First-principles data

Crystal	Space group	Case	Theory	Result
tetragonal AlMn<sub>3</sub>LaN<sub>4</sub>	P4<sub>2</sub>/m	-	HSE06	max. atomic moment 3.77 μ_B; saturation magnetisation μ_0M_s 0.00 T
triclinic K<sub>5</sub>GeO<sub>3</sub>N<sub>2</sub>H<sub>3</sub>	P-1	-	r²SCAN	density 2.58 g cm⁻³; energy of cohesion 3.45 eV atom⁻¹
orthorhombic SnCa<sub>3</sub>O<sub>4</sub>	Pmc2<sub>1</sub>	-	r²SCAN	density 4.14 g cm⁻³; energy relative to competing phases 72 meV atom⁻¹; energy of cohesion 5.34 eV atom⁻¹; total DOS at the Fermi energy 0.02 per eV per atom
(001) ThCr2Si2-type Ni<sub>2</sub>LaAs<sub>2</sub> surface	-	spin polarisation off	r²SCAN	work function φ 2.15 eV